1. diamond-cubic Ge [Fd-3m], Ga on Ge's site next to a vacancy of Ge, at the measured lattice, charge -2, spin 1/2, about Cs symmetry, nucleus: Ge with 4 Ge at 2.45 to 2.52 Å, 2.52 Å from the atom with the most spin, mean of 2 alike: DD-PBE0 on HSE06 geometries (remark: probably depends on the cell's size; sensitive to the k-mesh; rough, as it's sensitive to the k-mesh; the isotropic part lacks core polarization) isotropic ⁷³Ge hyperfine coupling a -16.0 MHz, axial ⁷³Ge hyperfine coupling b (A∥ = a + 2b) -2.88 MHz
2. rutile GeO2 [P42/mnm], vanadium (V, which isn't a vacancy) on Ge's site, charge -1, spin 1, about D2h symmetry, nucleus: Ge with 6 O at 1.84 to 1.93 Å, 2.87 Å from the atom with the most spin, mean of 2 alike: DD-PBE0 on HSE06 geometries (remark: the isotropic part lacks core polarization) isotropic ⁷³Ge hyperfine coupling a -13.2 MHz, axial ⁷³Ge hyperfine coupling b (A∥ = a + 2b) -0.17 MHz